[r2SCAN] SnS2, sheet, two layers, parallel, S over a deeper S: electron affinity χ = 5.19 eV
[PBE+D3] Bi2S3, sheet, bilayer, parallel stacking, S over S: electron affinity χ = 5.45 eV
[PBE+D3] BiSbSe2Te, sheet, double layer, interlayer rotation 180°, Se at the Te top site: electron affinity χ = 4.65 eV
[revPBE+D3(BJ)] GaS, sheet, bilayer, parallel stacking, S over S: electron affinity χ = 3.54 eV